First-principles data

When hexagonal diamond silicon is calculated with HSE03, the calculated smallest direct gap is 1.486 eV. Experimentally, Si (Fd-3m) has a smallest direct gap of 3.3 eV (298 K).
We ran PET-MAD-S 1.6 (machine-learned potential) on CaBPF10 (P-62m, No. 189) (remark: without LO-TO splitting) and found that its maximum zone-center phonon frequency (no LO-TO splitting) is 1108 cm^-1.
We ran GGA-PBEsol on a two-dimensional crystal of BiSbSTe2 (under an in-plane biaxial strain of +3%) (remark: doubtful) and found that its VBM depth below vacuum is 5.37 eV.
We ran GGA-PBEsol on a sheet of BAs and found that its mean NN distance is 1.941 Å, its separation of the outermost nuclei along the surface normal is 0.000 Å, its a-axis length is 3.362 Å and its average distance from the As site to its 3 nearest neighbors is 1.941 Å.